* In3GaP4 (space group Pm): PET-MAD-S 1.6+D3(BJ) (machine-learned potential) (remark: without LO-TO splitting) highest phonon wavenumber at q = 0 (without LO–TO splitting) 358 cm⁻¹
* Mg2LaAg (space group F-43m): DFT (LDA) (remark: without LO-TO splitting) highest phonon wavenumber at q = 0 (without LO–TO splitting) 226 cm⁻¹
* RbAgO2 (space group Pmmm), on the lattice of KAgO2: DFT (r2SCAN) (remark: without LO-TO splitting) highest phonon wavenumber at q = 0 (without LO–TO splitting) 605 cm⁻¹
* ScOCl (space group Pmmn): r²SCAN+D3(BJ) (remark: without LO-TO splitting) highest phonon wavenumber at q = 0 (without LO–TO splitting) 594 cm⁻¹
* HgCd3SeTe3 (space group P3m1): PET-OMat-S (machine-learned potential) (remark: without LO-TO splitting) highest phonon wavenumber at q = 0 (without LO–TO splitting) 170 cm⁻¹
* CdAt2 (space group R-3m): HSE06+D3 (remark: without LO-TO splitting) highest phonon wavenumber at q = 0 (without LO–TO splitting) 121 cm⁻¹
* BaTiAs2 (space group P63/mmc), on the lattice of BaHfAs2: DFT (r2SCAN) (remark: without LO-TO splitting) highest phonon wavenumber at q = 0 (without LO–TO splitting) 235 cm⁻¹
* YNaSTe (space group R3m): DFT (r2SCAN) (remark: without LO-TO splitting) highest phonon wavenumber at q = 0 (without LO–TO splitting) 253 cm⁻¹